{"formula": "monolayer H-terminated Si(110) (one H per top Si atom) after adsorbing 0.8 HF molecules per nm²", "case": "1.25 nm² cell", "xc": "HSE06//r²SCAN+rVV10", "remark": "a rebuilt layer, which a real surface needn't reach; r2SCAN+rVV10 missed its lab check on level shifts", "ΔV_vac relative to the unmodified surface, referenced to the bulk-like potential in the slab interior [eV]": 0.32}